Simulation summary

Crystal & Symmetry & Functional & Mean atomic volume [Å³/atom] \\
\hline
trigonal TaWV$_2$C$_4$ & P3m1, #156 & PBEsol & 10.0 \\
hexagonal FrScSe$_2$ & P6$_3$/mmc, #194 & SG4 & 28.7 \\